With r²SCAN, we obtain for Cs₂AgPbCl₅ (space group No. 46) a mass density of 3.89 g/cm3, a ΔE vs. competing phases of 23 meV atom⁻¹ and an atomization energy per atom of 3.13 eV atom⁻¹.

Calculations on Sr₂TiGeN₄ (space group No. 99) with r²SCAN yield a mass density of 5.12 g/cm3, a ΔE vs. competing phases of 154 meV atom⁻¹ and an atomization energy per atom of 4.93 eV atom⁻¹.

With r2SCAN+U, we obtain for RbNaNiF₆ (space group No. 216) a mass density of 3.57 g/cm3 and a ΔE vs. competing phases of 50 meV atom⁻¹.

With r2SCAN+rVV10, we obtain for RaGe₂Br₆ (space group No. 155) a mass density of 4.59 g/cm3, a ΔE vs. competing phases of 81 meV atom⁻¹ and an atomization energy per atom of 3.21 eV atom⁻¹.